First-principles data

When Co substituting for Ti (CoTi) in anatase (TiO2) (charge +2, spin 3/2, about C1 symmetry, nucleus: Ti with 6 O at 1.86 to 2.32 Å, 3.13 Å from the atom with the most spin) is calculated with PBEsol on HSE06 geometries (remark: hardly checked against measurements for such a metal; a lower, rearranged state exists; another electronic state than HSE06's), the isotropic ⁴⁷Ti hyperfine coupling a is 0.82 MHz and the axial ⁴⁷Ti hyperfine coupling b (A∥ = a + 2b) is -0.09 MHz.